According to PBEsol ΔSCF on r2SCAN+rVV10 geometries, a surface Ti atom (bonded to 8 Si, and to F of the adsorbate; level with the adsorbate-free surface's top heavy atom) beside intact adsorbed octafluorocyclobutane on bare C54-TiSi2(001) (coverage 0.64 per nm²) (remark: its lab check passed, but had no case like this; the thin slab distorts; the surface is metastable, as it has a lower form; its calibration, in a metal, may not carry over; at best metastable, as a reacted form is lower) has a core-level Ti 2p3/2 binding energy (from the Fermi level, calibrated to one measured line) of 453.82 eV.
At the r2SCAN meta-GGA level, C on O's site next to Y on Hf's site in HfZrO4 (Pc) (polar orthorhombic phase, Hf and Zr in alternate (001) planes, charge +1, on the O site with 2 Zr at 2.04 to 2.16 Å and 1 Hf at 2.13 Å, atom: C with 2 O at 1.51 Å and 2 Zr at 2.12 to 2.24 Å, part of the defect) shows a Bader charge of C (ground state) of -0.03 e.
At the RPBE level, a 2-atom Sb cluster on Co(0001) (lowest form found, unreacted with the surface) (remark: the same calculation in r2SCAN+rVV10 missed its lab check) shows a binding energy per atom against isolated adatoms (positive if bound) of 0.10 eV, an energy to detach one atom as an isolated adatom of 0.21 eV and a binding energy per atom against free atoms (positive if bound) of 3.37 eV.
According to r2SCAN on HSE06 geometries, the Y-Y pair (Y_Al–Y_Al) in sapphire (Al2O3) (charge +2, spin 1, about C1 symmetry, nucleus: Y with 9 O at 2.04 to 2.91 Å, part of the defect, 6.14 Å from the atom with the most spin) has a net spin on the atom (in its Voronoi cell) of -0.004 electrons.
At the rev-vdW-DF2 level, SiCl on Co/Si-terminated CoSi(100) in the presence of preadsorbed oxygen (10.2 × 10¹⁴ atoms/cm²) (1.17 nm² of surface per periodic cell) (remark: the surface itself rearranges; the layer rearranges into a lower form than its reference; an adsorbed state may be short-lived; may include a further rebuilding of the surface) shows a net Bader charge on the adsorbate of 0.44 e.
At the RPBE//rev-vdW-DF2 level, the elementary step Ta(CH3O)4N(ad) → Ta(CH3O)3N(ad) + CH3O(ad) on ε-TaN(10-11) terminated by N atoms (remark: this method puts whole depositions too far uphill) shows a reaction energy (each species adsorbed separately) of -1.08 eV.
According to r2SCAN meta-GGA, the vacancy-P pair (V_Ge–P_Ge) in hexagonal GeO2 (charge -1, C1 symmetry, atom: the defect's P, with 4 O as neighbours) (remark: further local modes may be missing) has a single-atom (Einstein) wavenumber (stiffest axis, with all other atoms held) of 875 cm-1, a single-atom (Einstein) wavenumber (middle axis, with all other atoms held) of 659 cm-1 and a single-atom (Einstein) wavenumber (softest axis, with all other atoms held) of 629 cm-1.
According to LC-ωPBE-D3(BJ)/SMD//B3LYP-D4 with no outer waters, the aqueous equilibrium [Zr(OH)2(H2O)6]²⁺ + C2H4O3 ⇌ [Zr(C2H3O3)(OH)(H2O)5]²⁺ + 2 H2O (ligand, in any protonation state: glycolate) (remark: not checked against measurements, and ωB97M-V/SMD's mean absolute error on binding constants is 9.3 log units) has a log10 of the equilibrium constant at 25 °C of 6.0.
According to rev-vdW-DF2//r2SCAN+rVV10, the ligand transfer F* + B(CH3)3 → CH3* + BF(CH3)2, which hands CH3 to a top Al atom (originally bonded to 6 F) on α-AlF3(01-12) at its sixfold site (1.92 nm² cell) (remark: not checked against measurements) has an adsorption energy before reaction (negative if bound) of -0.55 eV, a reaction energy (from the separated reactants to the separated products) of 0.43 eV, a reaction energy (from the separated reactants to the adsorbed products, before desorption) of -0.67 eV and a desorption energy of the gaseous product of 1.10 eV.
According to DLPNO-CCSD(T)/CBS//B3LYP-D4 plus ωB97M-V/SMD solvation, the aqueous cleavage of the B-O bond of B(OH)2-OSi(OH)3 (a cluster model of borosilicate glass) by water (no further explicit waters, etchant at 1 mol/L, direct path with no adduct) (remark: this method missed its lab check; the change with temperature is unreliable) has a log10 of the Eyring rate per bond in s⁻¹ (80 °C, in pure water) of -10.1 and a log10 of the Eyring rate per bond in s⁻¹ (160 °C, in pure water) of -6.8.
According to LAK on r2SCAN geometries, an O atom (bonded to 2 Ga and 1 Zn; to 2 Ga and 2 Zn without the defect; 3.31 Å from the defect) at an O vacancy holding one H (charge +1; as H on metal; the missing O was bonded to 1 In, 1 Ga and 1 Zn; nearest metals Ga at 1.8 Å, Zn at 2.3 Å, In at 2.6 Å, Ga at 3.2 Å and Zn at 3.3 Å) in amorphous In-Ga-Zn oxide (In:Ga:Zn = 1:2:1) (remark: such values missed their lab check; a learned potential made the glass) has a quadrupole coupling C_Q of ¹⁷O of 4.31 MHz.
At the r2SCAN+rVV10 level, a C atom (in C4H10Ga; bonded to 2 H, C and Ga; one of 2 alike) of reacted GaEt3 (split into C4H10Ga (on Ge) and C2H5 (on Ge)) on bare Ge(100) p(2×2) surface with tilted dimers (adsorbate coverage of 0.78 per nm²) (remark: other products may be lower) shows a shortest bond length C-H of 1.09 Å, a longest bond length C-H of 1.10 Å, a bond length C-C of 1.52 Å, a bond length C-Ga of 1.98 Å and a height above the adsorbate-free surface's top heavy atom of 1.6 Å.
According to rev-vdW-DF2//r2SCAN+rVV10, the ligand transfer F* + TiCl4 → Cl* + TiFCl3, which hands Cl to a top Hf atom (originally bonded to 6 F) on HfF4 (amorphous) (simulation cell with a 1.39 nm² cross-section parallel to the surface) (remark: not checked against measurements; one site of one small amorphous model) has an adsorption energy before reaction (negative if bound) of -0.58 eV, a reaction energy (from the separated reactants to the separated products) of 0.01 eV, a reaction energy (from the separated reactants to the adsorbed products, before desorption) of -0.51 eV and a desorption energy of the gaseous product of 0.52 eV.
At the r2SCAN+rVV10 level, the band of the O-H stretch of hydrogen-bonded OH bonded to two Hf (the 2nd highest in wavenumber of 3 such; one mode per cell) at the reacting site after the step O-H* + TaCl5 → O-TaCl4* + HCl on hydroxylated m-HfO2(-111) with 2.3 terminal and 2.3 bridging OH groups per nm² (cell covering 1.3 square nanometres) (remark: the product may have lower forms) shows a mean length of the stretching bonds of 0.986 Å, a Cartesian force constant between the bond's two atoms (along the bond) of 38.2 eV/Å² and a hydrogen-bond length from H to O of 1.83 Å.
At the HSE06 hybrid DFT level, Hg on Si's site in beta-Si3N4 (P63/m) (charge +1, spin 3/2, about C1 symmetry, nucleus: Si with 4 N at 1.71 to 1.74 Å, 3.66 Å from the atom with the most spin) (remark: the ground state is unsure; the isotropic part lacks core polarization) shows a principal ²⁹Si hyperfine value (smallest in size) of 8.72 MHz, a principal ²⁹Si hyperfine value (middle in size) of 8.83 MHz and a principal ²⁹Si hyperfine value (largest in size) of 9.26 MHz.
At the PBEsol on r2SCAN+rVV10 geometries level, a shorted capacitor of polar (Pca21) Hf0.5Zr0.5O2 (001) between Ti-ended TiN(111) electrodes (8 cation planes thick, ordered alloy, rock-salt TiN strained to fit the film, abrupt single-domain model, polarization counted from cubic fluorite, with La in place of all the outermost cations and 1/2 O removed for each outermost cation at its top interface, polarized toward the top interface) (remark: not checked against measurements; sensitive to spin) shows an out-of-plane electric field in the film (negative if it opposes the polarization) of 0.6 MV/cm.